{"formula": "HfIrPdIn", "sg": "F-43m", "xc": "DFT-PBEsol", "remark": "without LO-TO splitting", "highest Γ-point phonon frequency [cm^-1]": 162}